Simulation summary

DFT-r2SCAN run on TaCrIr2 (space group I4/mmm, no. 139) finished: electron occupation of the 5d subshell per tantalum atom = 3.9, barycentre of the filled part of the Ta 5d band referenced to the Fermi energy = -3.45 eV, electron occupation of the 3d subshell per chromium atom = 4.9, barycentre of the filled part of the Cr 3d band referenced to the Fermi energy = -2.39 eV, electron occupation of the 5d subshell per iridium atom = 7.9, barycentre of the filled part of the Ir 5d band referenced to the Fermi energy = -3.48 eV